When the (110) face of Ta3W4Cr [P4/mmm] (11.1-Å-thick slab) is calculated with DFT (LDA), the work function Φ is 4.56 eV.
When the (010) face of Mg2YAu [Cmcm] (15.2-Å-thick slab) is calculated with DFT-r2SCAN, the work function Φ is 2.95 eV.
We ran DFT-PBEsol on the (100) surface of FeCo2Pt [I-4m2] (3.6 Å film) and found that its work function Φ is 4.88 eV.
We ran r2SCAN+SOC on the (110) face of L21 ScPd2In (9.2-Å-thick slab) and found that its work function Φ is 4.03 eV.
When a (100) slab of LaPtAuSi2 (about 11 Å thick, orientation given in the ordered crystal's axes, with palladium in place of the outermost gold) is calculated with DFT-r2SCAN, the work function Φ is 3.95 eV.
We ran DFT (LDA) on the (110) face of HfNbMn2 [P4/mmm] (8.7-Å-thick slab) and found that its work function Φ is 4.66 eV.
When the (110) surface of GdPtSi [I41md] (7.2 Å film) is calculated with DFT-HSE06, the work function Φ is 3.84 eV.
We ran GAM on the (11-20) face of Y2PTe [R-3m] (8.1-Å-thick slab) and found that its work function Φ is 3.30 eV.
We ran BEEF-vdW on the (100) face of TaRuRhGe [I-4m2] (8.0-Å-thick slab) and found that its work function Φ is 4.72 eV.
We ran optPBE-vdW on the (100) face of U2Co2Sn [P4/mbm] (3.6-Å-thick slab) and found that its work function Φ is 3.06 eV.
We ran DFT-PBEsol on a (100) slab of MgLaIrGe2 (approximately 12 Å thick) and found that its work function Φ is 3.66 eV.
We ran DFT-r2SCAN on the (110) face of CoNiAs [F-43m] (3.8-Å-thick slab) and found that its work function Φ is 4.72 eV.
When the (110) face of Sc4AgZn5 [P4/mmm] (9.3-Å-thick slab) is calculated with DFT-PBEsol, the work function Φ is 3.87 eV.
When a 2D sheet of Hf3VSe6Te2 [Pm] (1L) is calculated with r2SCAN+D3(BJ), the work function Φ is 5.62 eV.
We ran DFT-r2SCAN on the (110) surface of TaMnRuGa [F-43m] (8.5 Å film) and found that its work function Φ is 4.58 eV.
When the (110) surface of Zr3Co2Cu [P4/mmm] (4.5 Å film) is calculated with DFT-PBEsol, the work function Φ is 3.73 eV.